With r²SCAN+rVV10 with HSE06 band edges, we obtain for a rhombohedral Bi(0001)/orthorhombic GeSe(100) Schottky contact (remark: this method failed a lab check: a barrier's change between two metals on one substrate) a Schottky barrier Φn of 0.685 eV and a Schottky barrier Φp of 0.647 eV. Calculations on 1L antimonene/Os(0001) with r²SCAN+rVV10 with HSE06 band edges (remark: this method failed a lab check: a barrier's change between two contacts, against spectra) yield a Schottky barrier Φn of 0.909 eV and a Schottky barrier Φp of 0.560 eV. With r²SCAN with HSE06 band edges, we obtain for Ru2Si on In2AsP(110) (remark: this method failed a lab check: a barrier's change between two contacts on one III–V crystal; this method failed a lab check: a barrier's change between two nitrides or other such compounds on Si or Ge) a Schottky barrier Φn of -0.226 eV and a Schottky barrier Φp of 0.977 eV. Calculations on 1L MoSe₂/Mo(110) with r²SCAN+rVV10 with HSE06 band edges (remark: this method failed a lab check: a barrier's change between two contacts, against spectra) yield a Schottky barrier Φn of 0.767 eV and a Schottky barrier Φp of 1.04 eV.